DFT results

With ωB97M-V//ωB97X-D3(BJ), we obtain for the gas-phase protolysis IrCl3 + N2H4 → Ir(NH2NH)Cl2 + HCl (remark: this method missed its lab check on activation energies; strong spin-orbit coupling is left out) a transition-state enthalpy at 298 K (relative to the separated reactants, triplet path, step 1 of 2) of -58.0 kJ/mol.

Calculations on the gas-phase reaction Ru(C2H5)Cp(CO)2 + SiH3OH → Ru(OSiH3)Cp(CO)2 + C2H6 (second reactant: a molecular model of a lone silanol, in its smallest model; surface modeled: silica) with r²SCAN-D4//ωB97X-D3(BJ) (remark: not checked against measurements) yield a transition-state enthalpy at 298 K (relative to the separated reactants, singlet path, step 1 of 2) of 149.6 kJ/mol.

Calculations on the gas-phase ligand exchange MoCp2Cl2 + AlH3 → MoHCpCl2 + AlH2Cp with PBE0-D3(BJ)//ωB97X-D3(BJ) (remark: not checked against measurements; a lower saddle may exist) yield a transition-state enthalpy at 298 K (relative to the separated reactants, triplet path, step 2 of 2) of -12.8 kJ/mol.

Calculations on the homogeneous gas-phase protolytic reaction between IrClF₅ and HCl producing IrCl₂F₄ and HF with PBE0-D3(BJ)//ωB97X-D3(BJ) (remark: the same calculation in ωB97M-V missed its lab check on activation energies; one step's saddle wasn't found in DFT; strong spin-orbit coupling is left out) yield a transition-state enthalpy at 298 K (relative to the separated reactants, quartet path, step 2 of 2) of 87.5 kJ/mol.

With PBE0-D3(BJ)//ωB97X-D3(BJ), we obtain for the silyl-transfer reaction IrCl(CO)₃ + Si₂Cl₆ → Ir(SiCl₃)(CO)₃ + SiCl₄ in the gas phase (remark: not checked against measurements) a transition-state enthalpy at 298 K (relative to the separated reactants, singlet path, step 1 of 2) of 95.6 kJ/mol.